{"compound": "zinc-blende GaAs", "space_group": "F-43m", "system": "interstitial H, charge 0, spin 1/2, about C3v symmetry, nucleus: As with 4 Ga at 2.44 to 2.45 Å, 8.54 Å from the atom with the most spin, mean of 3 alike", "method": "DD-PBE0 on HSE06 geometries", "remark": "this charge is never the stable one", "quadrupole coupling eQVzz/h of ⁷⁵As [MHz]": -7.46, "net spin on the atom (in its Voronoi cell) [electrons]": 0.011}